crystal & symmetry & functional & remark & result \\
\hline
ScRhPdCd & F-43m, #216 & PET-OMat-S (machine-learned potential) & - & shear modulus (VRH average) 29.21 GPa; Young's modulus E in the Hill approximation 81.33 GPa; stiffness matrix element C11 136.0 GPa; stiffness matrix element C12 120.2 GPa; stiffness matrix element C44 64.43 GPa; Poisson's ratio ν_H in the Hill approximation 0.392 \\
CuTi2Sb2P & Cm, #8 & PET-OMAD-S (machine-learned potential) & doubtful: it relaxed to a cell whose proportions differ from the given one's by over 8% & shear modulus (VRH average) 41.57 GPa; Young's modulus E in the Hill approximation 109.6 GPa; highest phonon frequency at q = 0 for the cell used in the calculation 351.8 cm⁻¹; formation energy referenced to the P-4m2 phases of CuTi2Sb3 and CuTi2P3 87.54 meV atom⁻¹; Poisson's ratio ν_H in the Hill approximation 0.318; speed of sound (longitudinal, polycrystalline) 4.810 km/s \\
HfTiCu & P4/mmm & PET-OMat-S (machine-learned potential) & - & shear modulus (VRH average) 51.05 GPa; Young's modulus E in the Hill approximation 133.5 GPa; stiffness matrix element C11 183.5 GPa; stiffness matrix element C12 64.91 GPa; stiffness matrix element C13 98.21 GPa; stiffness matrix element C33 150.5 GPa \\
La2PtSe & R-3m & PET-OMat-S (machine-learned potential) & - & shear modulus (VRH average) 20.48 GPa; Young's modulus E in the Hill approximation 55.18 GPa; stiffness matrix element C11 84.71 GPa; stiffness matrix element C12 43.34 GPa; stiffness matrix element C13 46.71 GPa; stiffness matrix element C33 101.2 GPa \\
ordered Hg0.375Mg0.625S0.625Se0.375 & P3m1, #156 & PET-MAD-S 1.6 (machine-learned potential) & - & shear modulus (VRH average) 16.98 GPa; Young's modulus E in the Hill approximation 46.00 GPa; stiffness matrix element C11 75.96 GPa; stiffness matrix element C12 45.17 GPa; stiffness matrix element C13 36.36 GPa; stiffness matrix element C33 86.01 GPa \\
NbAl7 & P2/m, #10 & GGA-PBEsol & - & shear modulus (VRH average) 49.34 GPa; Young's modulus E in the Hill approximation 127.5 GPa; Poisson's ratio ν_H in the Hill approximation 0.293; speed of sound (longitudinal, polycrystalline) 6.831 km/s; polycrystalline transverse sound velocity 3.699 km/s; θ_D from the mean sound velocity 485.5 K \\
α-VIr & Cmmm, #65 & PET-OMAD-S (machine-learned potential) & - & shear modulus (VRH average) 116.6 GPa; Young's modulus E in the Hill approximation 307.2 GPa; Poisson's ratio ν_H in the Hill approximation 0.317; speed of sound (longitudinal, polycrystalline) 5.369 km/s; polycrystalline transverse sound velocity 2.777 km/s; θ_D from the mean sound velocity 390.1 K \\
Cs2RbI3 & P-3m1, #164 & MACE-MPA-0 (machine-learned potential) & - & shear modulus (VRH average) 4.93 GPa; Young's modulus E in the Hill approximation 12.82 GPa; stiffness matrix element C11 17.78 GPa; stiffness matrix element C12 7.13 GPa; stiffness matrix element C13 8.11 GPa; stiffness matrix element C33 13.81 GPa \\
KRuO3 & P2_1/m, #11 & GGA-PBEsol & doubtful & shear modulus (VRH average) 28.69 GPa; Young's modulus E in the Hill approximation 75.05 GPa; Poisson's ratio ν_H in the Hill approximation 0.308; speed of sound (longitudinal, polycrystalline) 4.815 km/s; polycrystalline transverse sound velocity 2.537 km/s; θ_D from the mean sound velocity 350.2 K \\
NbOsBi & F-43m, #216 & GGA-PBEsol & - & shear modulus (VRH average) 56.21 GPa; Young's modulus E in the Hill approximation 152.7 GPa; stiffness matrix element C11 267.4 GPa; stiffness matrix element C12 136.3 GPa; stiffness matrix element C44 50.72 GPa; Poisson's ratio ν_H in the Hill approximation 0.359 \\
Mn2Fe4AlSn5 & Immm, #71 & MACE-MPA-0 (machine-learned potential) & - & shear modulus (VRH average) 49.29 GPa; Young's modulus E in the Hill approximation 125.4 GPa; highest phonon frequency at q = 0 for the cell used in the calculation 253.1 cm⁻¹; formation energy referenced to the Cmmm phases of MnFe2Sn3 and MnFe2Al3 23.39 meV atom⁻¹; Poisson's ratio ν_H in the Hill approximation 0.272; speed of sound (longitudinal, polycrystalline) 4.615 km/s \\
LiMg3La2Pd4 & C222, #21 & PET-MAD-S 1.6 (machine-learned potential) & - & shear modulus (VRH average) 20.83 GPa; Young's modulus E in the Hill approximation 56.79 GPa; highest phonon frequency at q = 0 for the cell used in the calculation 366.4 cm⁻¹; formation energy referenced to the I4/mmm phases of Mg2LaPd2 and Li2LaPd2 -4.068 meV atom⁻¹; Poisson's ratio ν_H in the Hill approximation 0.363; speed of sound (longitudinal, polycrystalline) 3.946 km/s \\
Sc2InTe & R3m & MACE-MPA-0 (machine-learned potential) & - & shear modulus (VRH average) 26.88 GPa; Young's modulus E in the Hill approximation 69.60 GPa; stiffness matrix element C11 80.97 GPa; stiffness matrix element C12 39.29 GPa; stiffness matrix element C13 45.39 GPa; stiffness matrix element C33 88.46 GPa \\
AlB3P2As2 & P3m1, #156 & PET-OMat-S (machine-learned potential) & - & shear modulus (VRH average) 75.69 GPa; Young's modulus E in the Hill approximation 185.2 GPa; stiffness matrix element C11 204.0 GPa; stiffness matrix element C12 44.31 GPa; stiffness matrix element C13 58.87 GPa; stiffness matrix element C33 289.7 GPa \\
GaGe2Bi & I-42d, #122 & PET-OMat-S (machine-learned potential) & - & shear modulus (VRH average) 24.43 GPa; Young's modulus E in the Hill approximation 61.15 GPa; stiffness matrix element C11 61.32 GPa; stiffness matrix element C12 30.22 GPa; stiffness matrix element C13 29.58 GPa; stiffness matrix element C33 68.22 GPa \\
Cu2GaScS4 & I-42m & MACE-MPA-0 (machine-learned potential) & - & shear modulus (VRH average) 19.57 GPa; Young's modulus E in the Hill approximation 53.67 GPa; stiffness matrix element C11 88.46 GPa; stiffness matrix element C12 70.64 GPa; stiffness matrix element C13 58.47 GPa; stiffness matrix element C33 79.26 GPa \\
CuCoO2 delafossite & - & GGA-PBEsol & - & shear modulus (VRH average) 70.74 GPa; Young's modulus E in the Hill approximation 190.4 GPa; stiffness matrix element C11 290.9 GPa; stiffness matrix element C12 105.6 GPa; stiffness matrix element C13 157.5 GPa \\
ordered YCuSnSe2.5S0.5 & P1, #1 & r²SCAN & - & shear modulus (VRH average) 19.50 GPa; Young's modulus E in the Hill approximation 49.93 GPa; highest phonon frequency at q = 0 for the cell used in the calculation 258.9 cm⁻¹; Poisson's ratio ν_H in the Hill approximation 0.281; speed of sound (longitudinal, polycrystalline) 3.402 km/s; polycrystalline transverse sound velocity 1.879 km/s \\
Ba2TiGeO6 & Fm-3m, #225 & LDA & - & shear modulus (VRH average) 124.0 GPa; Young's modulus E in the Hill approximation 306.9 GPa; stiffness matrix element C11 329.6 GPa; stiffness matrix element C12 127.7 GPa; stiffness matrix element C44 142.2 GPa \\
MgPb2SnTe2S2 & P2/m & PET-OMat-S (machine-learned potential) & - & shear modulus (VRH average) 24.08 GPa; Young's modulus E in the Hill approximation 61.60 GPa; highest phonon frequency at q = 0 for the cell used in the calculation 232.4 cm⁻¹; Poisson's ratio ν_H in the Hill approximation 0.279; speed of sound (longitudinal, polycrystalline) 3.525 km/s; polycrystalline transverse sound velocity 1.951 km/s \\
ordered In0.625Al0.375P & R3m, #160 & PET-MAD-S 1.6 (machine-learned potential) & - & shear modulus (VRH average) 35.64 GPa; Young's modulus E in the Hill approximation 91.41 GPa; stiffness matrix element C11 124.2 GPa; stiffness matrix element C12 47.21 GPa; stiffness matrix element C13 37.00 GPa; stiffness matrix element C33 139.3 GPa \\
AgIn2SbTe2 & I-4m2, #119 & GGA-PBEsol & - & shear modulus (VRH average) 15.97 GPa; Young's modulus E in the Hill approximation 42.70 GPa; stiffness matrix element C11 69.43 GPa; stiffness matrix element C12 25.07 GPa; stiffness matrix element C13 36.94 GPa; stiffness matrix element C33 55.79 GPa \\
Cd2Hg2ZnS5 & R3m & Stillinger-Weber (force field) & - & shear modulus (VRH average) 33.04 GPa; Young's modulus E in the Hill approximation 85.97 GPa; stiffness matrix element C11 120.7 GPa; stiffness matrix element C12 48.74 GPa; stiffness matrix element C13 46.40 GPa; stiffness matrix element C33 124.2 GPa \\
NaYIn2Br6 & R3 & GGA-PBEsol & - & shear modulus (VRH average) 4.52 GPa; Young's modulus E in the Hill approximation 12.35 GPa; stiffness matrix element C11 25.98 GPa; stiffness matrix element C12 19.08 GPa; stiffness matrix element C13 11.85 GPa \\